Simulation summary

Crystal, System, Functional, Remark, Fermi contact hyperfine parameter a of ¹¹⁵In [MHz], Anisotropic ¹¹⁵In hyperfine interaction constant b (A∥ = a + 2b) [MHz]
bixbyite indium(III) oxide, "Tc-on-In substitution (TcIn), charge +3, spin 1/2, on the In site with 6 O at a mean 2.19 Å, about C2 symmetry, nucleus: In with 6 O at 2.10 to 2.34 Å, 3.4 Å from the atom with the most spin, mean of 2 alike", PBEsol on HSE06 geometries, the isotropic part lacks core polarization, 184, 6.77